DD-PBE0 on HSE06 geometries predicts that the (Te_Si + F_i) complex in c-silicon (charge 0, spin 1/2, about C3v symmetry, nucleus: Si with 4 Si at 2.35 to 2.36 Å, 5.78 Å from the atom with the most spin, mean of 3 alike) (remark: the cell is far too small for this state; sensitive to the k-mesh; rough, as it's sensitive to the k-mesh; the isotropic part lacks core polarization) has an isotropic hyperfine interaction with the ²⁹Si nucleus of -23.9 MHz and a ²⁹Si anisotropic hyperfine parameter b (with A∥ = a + 2b) of -0.28 MHz.
r2SCAN gives an O atom (bonded to 1 In, 1 Ga and 1 Zn; 2.78 Å from the defect) at an O vacancy (charge +2; the missing O was bonded to 2 Ga and 1 Zn; nearest metals Ga at 2.5 Å, Zn at 2.7 Å, Ga at 2.7 Å, Ga at 2.9 Å and Ga at 3.1 Å) in amorphous phase of In-Ga-Zn-O with 1:2:1 cation stoichiometry (remark: not checked against measurements; a learned potential made the glass; without the cell's charged background, about 0.2 eV higher per unit of positive charge; with the core hole its sign may differ) an initial-state ΔBE(O 1s) vs. the O mean in the defect-free film of -0.16 eV and a ΔE_B(O 1s, initial state) with respect to the same site in the defect-free cell of 0.18 eV.
r2SCAN gives Ta interstitial in a-Al2O3 (charge state +2, averaged over the lowest-energy site in each cell) (remark: a learned potential made the glass) a net atomic charge of Ta from Bader analysis of 1.75 e and a net spin moment of 1 μB.
r2SCAN predicts that an O atom (bonded to 2 Ga and 1 Zn; 2.51 Å from the defect) at an O vacancy with one H 2.4 Å away (charge -1; as H on metal; the missing O was bonded to 1 In, 1 Ga and 2 Zn; the metals nearest to the vacant site are Zn at 1.5 Å, Zn at 1.6 Å, In at 2.0 Å, Ga at 3.0 Å and Ga at 3.6 Å) in amorphous In-Ga-Zn oxide (In:Ga:Zn = 1:1:2) (remark: not checked against measurements; a learned potential made the glass; it may ionize in a larger cell; metals trap two of the electrons, and in HSE06 such forms are almost never as stable as charge +1; includes a lasting rearrangement of the glass; without the cell's charged background, about 0.2 eV higher per unit of positive charge; with the core hole its sign may differ) has an initial-state ΔBE(O 1s) vs. the O mean in the defect-free film of -0.86 eV and a ΔE_B(O 1s, initial state) with respect to the same site in the defect-free cell of -0.38 eV.
HSE06 gives interstitial O in amorphous In-Ga-Zn oxide (In:Ga:Zn = 1:1:4) (at a site where it rests at charge 0 as a peroxide ion, with O bonded to Zn at 2.00 Å, In at 2.20 Å, and O bonded to Zn at 1.97 Å, Zn at 1.99 Å, Fermi level at the conduction band minimum, against ½O2) (remark: a learned potential made the glass; not checked against measurements, and a related check on crystals missed; one site in one model) a defect formation energy E^f[X^q] for q = 0 of 0.66 eV.
HSE06 gives B on Si's site next to Mg on Si's site in 4H-SiC (P63mc) (on the quasi-cubic site of Si and the quasi-cubic site of Si, net spin 1 μB at charge -2 and 0 μB at charge -3, in a metastable form at charge -3) (remark: the pair isn't bound at some charges) a generalized coordinate change ΔQ, charge states -2/-3 of 0.74 amu^½ Å and a maximum ionic displacement between the -2 and -3 charge states of 0.07 angstrom.
optB88-vdW//rev-vdW-DF2 gives NH3* + Cl* → NH2* + HCl* over Rh(211) at an Cl precoverage of 5.6 per nm² (1.07 nm² surface supercell) (remark: the same calculation in rev-vdW-DF2 missed its lab check on clean surfaces' barriers; the layer rearranges into a higher form than its reference, and a lower one may exist) an E_a relative to separately adsorbed reactants of 1.59 eV and an E_TS − E(separately adsorbed products) of 0.45 eV.
RPBE//r2SCAN+rVV10 gives the etch step *ZrBr + HBr(g) → *ZrBr-Br + H (on 1 O), where Br is shared with Zr (HBr splitting its H-Br bond; once the site has reacted with 1 HBr) on clean m-ZrO2 (001) surface (1.07 nm² supercell) (remark: not checked against measurements; the surface is metastable, as it has a lower form) an adsorption energy of the pre-reaction complex (negative if exothermic) of 0.11 eV and an E(product) − E(separated reactants) of -0.29 eV.
HSE06 gives oxygen vacancy in amorphous In–Sc–O (In:Sc = 5:1) (average over 5 sites with 3 In + 1 Sc around the O site, E_F at the CBM, relative to ½O2) (remark: a learned potential made the glass; not checked against measurements; at some sites another trap is over 1 eV lower) a defect formation energy E^f[X^q] for q = 0 of 3.81 eV.
r2SCAN with half a core hole gives an O atom (neighbours In at 2.08 Å (which has 5 O), In at 2.10 Å (6 O), In at 2.13 Å (5 O); 2.38 Å from the defect) at an O vacancy (charge +2; the missing O was bonded to 3 In and 1 Ga; nearest metals In at 2.1 Å, Ga at 2.2 Å, In at 2.3 Å, In at 2.6 Å and Ga at 3.4 Å) in amorphous In-Ga oxide (In:Ga = 1:1) (1 eV broadening, energy scale calibrated to ZnO's measured peak) (remark: such values missed their lab check; a learned potential made the glass) an E_onset (O K-edge, σ = 0.25 Mb) of 531.03 eV, a spectral centroid E_c of the oxygen K-edge absorption in the range 528 to 548 eV of 538.82 eV, an O K-edge XANES peak energy (peak 1 of 3) of 532.8 eV, an E_peak (O K-edge XAS, 2nd of 3 peaks) of 538.8 eV and an O K-edge XAS peak energy E_peak (3rd of 3) of 546.1 eV.
PBEsol predicts that the band of the Hf-O stretch of O bonded to three Hf and Si (one mode per cell) at the reacting site after the step O-H* + Si(nPr)Cl3 → O-Si(nPr)Cl2* + HCl on hydroxylated (-111) face of monoclinic-phase HfO2 with singly coordinated OH at 2.3 nm⁻² and bridging OH at 2.3 nm⁻² (1.3 nm² supercell) (remark: the product may have lower forms) has a ⟨d⟩ of the stretching bonds of 2.322 angstrom.
HSE06 predicts that defect complex of an oxygen vacancy and an added chlorine atom near the a-HfO2/a-InGaZnO4 heterointerface (5.7 Å into the a-HfO2 from interface 1) (remark: one site in one model; a lower structure may be missing; the defect moves or rebonds away from this site; includes a wider rearrangement of the stack; not checked against measurements) has an energy required to remove the Cl atom to a free neutral atom at fixed defect charge +2 of 0.69 eV.